Simulation summary

At the hybrid DFT (HSE06) level, tetragonal Mg₃BN₃ (P4/mmm) (uniaxial [001] strain of +1.2%) shows a theoretical direct band gap of 1.571 eV.